{"compound": "otherwise H-passivated Ge(001)-2×1 surface", "system": "reaction Br* + H* → HBr(g) (recombinative desorption) at facing atoms of two dimer rows (Ge-Br and Ge-H), 2.56 nm² surface cell", "method": "r2SCAN+rVV10", "d(Br–H) at the TS (bond formed) [Å]": 1.50, "transition-state interatomic distance of the Ge–H bond broken in the reaction [Å]": 2.11, "transition-state interatomic distance of the Ge–Br bond broken in the reaction [Å]": 3.58, "lower bound on ν_imag at the transition state [cm^-1]": 15}